## TiRhSn (P63/mmc)
DFT (r2SCAN) results
remark: metallic, and in good metals electrons carry most of the heat
electronic thermal conductivity LσT at room temperature (Wiedemann–Franz): 31 W/m·K
K/μ: 3.22
longitudinal sound velocity: 5.03 km s⁻¹
shear-wave speed c_s: 2.36 km s⁻¹
Debye velocity: 2.65 km s⁻¹
Debye temperature: 308 K
minimum phonon thermal conductivity: 0.83 W/m·K

## Cr3Al (Pm-3n)
DFT (r2SCAN) results
DOS at the Fermi level: 0.37 per eV per atom

## C14H12N4O3S (P2_1)
hybrid DFT (HSE06) results
calculated bandgap energy: 2.9 eV

## Ba2Al2Bi3 (C2/m)
hybrid DFT (HSE06) results
calculated bandgap energy: 0.0 eV

## La4GeAs2 (I-42d)
r2SCAN+rVV10 results
DOS at the Fermi level: 1.02 per eV per atom

## lead zirconate (R-3)
r2SCAN+rVV10 results
mean atoms-in-molecules (AIM) charge on Pb: 1.35 e
mean atoms-in-molecules (AIM) charge on Zr: 2.64 e
mean atoms-in-molecules (AIM) charge on O: -1.33 e

## Sc6PdTe2 (P-62m)
DFT (r2SCAN) results
interband imaginary permittivity ε″ at 3 eV: 10
interband imaginary permittivity ε″ at 5 eV: 8.2

## La3Cu4Si4 (Immm)
DFT (r2SCAN) results
number of 5d electrons per lanthanum atom in filled states: 2.4
centroid of the occupied La 5d PDOS (E_F = 0): -2.54 eV
number of 4f electrons per lanthanum atom in filled states: 0.2
centroid of the occupied La 4f PDOS (E_F = 0): -1.75 eV
number of 3d electrons per copper atom in filled states: 9.7
centroid of the occupied Cu 3d PDOS (E_F = 0): -2.95 eV

## HfNbSn (I4/mmm)
DFT (r2SCAN) results
electric field gradient (EFG) V_zz at hafnium nuclei: -16.8 ×10²¹ V/m²
electric field gradient asymmetry η at the hafnium nucleus: 0.00
Hf quadrupolar coupling magnitude: 1369 MHz
highest NQR transition frequency for Hf: 293 MHz
electric field gradient (EFG) V_zz at niobium nuclei: -5.08 ×10²¹ V/m²
electric field gradient asymmetry η at the niobium nucleus: 0.41

## TiPd5Sn (P4/mmm)
DFT (r2SCAN) results
average interband ε₂ between 800 and 2500 nm: 34

## Tb2Au2In (P4/mbm)
DFT (r2SCAN) results
colour parameter L*: 75
redness (a*): 10
CIELAB b*: 1
colour coordinate C* (CIELAB): 10

## calcium pyrosulfate (P-1)
DFT (r2SCAN) results
elastic constant C45: -12.0 GPa
elastic constant C46: -6.2 GPa
elastic constant C56: 8.3 GPa

## Ta2As (Pnnm)
DFT (r2SCAN) results
mean atoms-in-molecules (AIM) charge on Ta: 0.71 e
mean atoms-in-molecules (AIM) charge on As: -1.42 e

## C8H8N8O7 (P-1)
r2SCAN+rVV10 shifted to the HSE06 gap results
long-wavelength refractive index: 1.88
clamped-ion dielectric permittivity ε(∞): 3.55
optical constant n at 589 nm: 2.02
Δn (long-wavelength limit): 0.542
birefringence at a wavelength of 589 nm: 0.696
Abbe coefficient: 6.4

## Li2SrMnCl6 (R3)
hybrid DFT (HSE06) results
highest Mn on-site moment magnitude within atom-centered spheres: 4.52 Bohr magnetons

## Ca2Cu4Ga3 (Cmce)
DFT (r2SCAN) results
intensity reflection coefficient at 450 nm: 63 %
intensity reflection coefficient at 550 nm: 70 %
intensity reflection coefficient at 633 nm: 74 %
intensity reflection coefficient at 650 nm: 75 %

## HfZr2IrAu2Al3 (Amm2)
DFT (r2SCAN) results
interband imaginary permittivity ε″ at 0.5 eV: 36
interband imaginary permittivity ε″ at 0.75 eV: 36
interband imaginary permittivity ε″ at 1 eV: 30
interband imaginary permittivity ε″ at 1.25 eV: 24
interband imaginary permittivity ε″ at 1.5 eV: 27
interband imaginary permittivity ε″ at 2 eV: 20

## BaH4I2O10·2H2O (C2/c)
hybrid DFT (HSE06) results
calculated bandgap energy: 4.2 eV

## Ca2Mg3Cd (P6_3/mmc)
DFT (r2SCAN) results
DOS at the Fermi level: 0.53 per eV per atom

## Ba2ZnIn2 (C2/m)
DFT (r2SCAN) results
elastic constant C44: 19.0 GPa
elastic constant C55: 11.1 GPa
elastic constant C66: 14.3 GPa
elastic constant C15: 0.6 GPa
elastic constant C25: -1.3 GPa
elastic constant C35: 5.6 GPa

## FePd2Au (P4/mmm)
DFT (r2SCAN) results
remark: metallic, and in good metals electrons carry most of the heat
K/μ: 3.65
longitudinal sound velocity: 4.25 km s⁻¹
shear-wave speed c_s: 1.90 km s⁻¹
Debye velocity: 2.15 km s⁻¹
Debye temperature: 259 K
minimum phonon thermal conductivity: 0.73 W/m·K

## Sc4AgAl3 (I4/mmm)
DFT (r2SCAN) results
bare intraband plasma frequency ħω_p: 3.28 eV
lowest plasmon energy: 13.70 eV
−ε′/ε″ (633 nm): 0.12
total solar absorptance of an opaque surface: 46 %
daylight transmittance of a 10 nm film: 25 %
width of the hyperbolic frequency range: 0.00 eV

## La2Pt4CuSb3 (P-4m2)
DFT (r2SCAN) results
bandgap calculated with spin–orbit coupling (SOC): 0.00 eV

## Dy2Mn3Cu9P7 (P-6)
DFT (r2SCAN) results
interband imaginary permittivity ε″ at 3 eV: 15
interband imaginary permittivity ε″ at 5 eV: 8.4